First-principles data

amorphous SiO2 with 4.1×10¹⁴ OH/cm², reaction O-H* + CoCp2 → O-Co(C5H5)* + CpH (CoCp2 = bis(cyclopentadienyl)cobalt) at a full inhibitor layer of acetic acid (bound by AcOH + OH* → C2H3O2* + H2O; 3.4 per nm²), cell footprint 1.45 nm², gas pressure set to 10 Pa; transition-state theory on optB88-vdW//r2SCAN+rVV10 (remark: not checked against measurements; an unconfirmed saddle; one patch of a glass that a learned potential made; the slab has a lower form; with estimated vibrations); log10 of the net rate per site in s⁻¹, ignoring competing reactions (150 °C): -8.9; log10 of the net rate per site in s⁻¹, ignoring competing reactions (250 °C): -7.4; log10 of the net rate per site in s⁻¹, ignoring competing reactions (350 °C): -6.4
amorphous oxide with a metal composition of In:Ga:Zn = 2:2:1, O atom (bonded to 2 In and 1 Ga; 3.04 Å from the defect) at interstitial H (charge -1; as H on metal; nearest metals In at 2.0 Å, Ga at 2.1 Å, In at 2.2 Å, Ga at 2.6 Å and Ga at 3.0 Å); r²SCAN (remark: such values missed their lab check; a learned potential made the glass; usually not the lowest form at this charge); quadrupole coupling C_Q of ¹⁷O: 5.44 MHz; field-gradient asymmetry η: 0.56
clean W(110), dicarbonyl(methylcyclopentadienyl)(nitrosyl)molybdenum adsorbed on a full inhibitor layer of acetic acid (bound by AcOH → C2H3O2* + ½ H2; 7.4 per nm²), cell footprint 1.48 nm², gas pressure set to 10 Pa; transition-state theory on r2SCAN+rVV10 (remark: not checked against measurements; with estimated vibrations); log10 of the equilibrium fractional coverage by the intact molecule, ignoring reactions (250 °C): -9.7
freestanding (010)-oriented ZrO2 thin film 4 cation layers thick, cut from the ferroelectric orthorhombic Pca2_1 phase, bulk P along [001], H2O surface density of 2 per 27 Å² on each of the two faces; r2SCAN+rVV10 (remark: not checked against measurements; it may have no barrier to the lower form; only metastable); change from the bulk in the spacing between cation layers 1 and 2 (counted from the surface, mean of both faces): -1.6 %; change from the bulk in the spacing between cation layers 2 and 3 (counted from the surface, mean of both faces): 0.0 %
a vacancy of O at the 180° domain wall on (010) in polar orthorhombic (Pca21) HfO2, with the tetragonal pattern kept and the polar layers in register, charge 0, defect at (0.25, 0.25, 0.25) of the non-polar parent's cell, 4-fold O site, one defect per 53 Å² of wall, wall moving with oxygen staying in its cation tetrahedron; HSE06 on r2SCAN+rVV10 geometries (remark: not checked against measurements); barrier for the wall to step through the defect (easier direction): 0.221 eV; barrier for the wall to step through the defect (harder direction): 0.296 eV; highest overall climb for the wall to pass the defect (easier direction): 0.306 eV; highest overall climb for the wall to pass the defect (harder direction): 0.308 eV; barrier for the same area of wall without the defect: 0.254 eV
Ti2N in P42/mnm, No. 136, C interstitial, competing low-energy geometry, C_N plus the kicked-out N in an off-lattice position, C coordination: 6 Ti + 1 N, d(C–nearest ideal N site) = 0.13 Å; r²SCAN (remark: not checked against measurements; the lowest interstitial has a host atom off its site, which may take a high barrier to reach); relative energy (above r2SCAN's most stable site, which has C next to 6 Ti, host N displaced off the lattice sites; without zero-point energy): 0.05 eV
bare beta-Ga2O3(010), reaction GaCl3* + pyridine(g) → GaCl3(py)* (py = pyridine) at a top Ga atom (originally bonded to 3 O), 1.37 nm² supercell; HSE06-D3(BJ)//r2SCAN+rVV10 (remark: not checked against measurements; a state may be metastable; the surface is metastable, as it has a lower form); reaction energy of the ligand's uptake: -0.86 eV
MoO2(acac)2 adsorbed on Mo(110) precovered with 4.6 H per nm², 1.75 nm² cell, acac: acetylacetonate; rev-vdW-DF2 (remark: an adsorbed state may be short-lived); net Bader charge on the adsorbate: -2.43 e; work function change on adsorption: -0.84 eV; highest harmonic wavenumber of the adsorbate: 3115 cm-1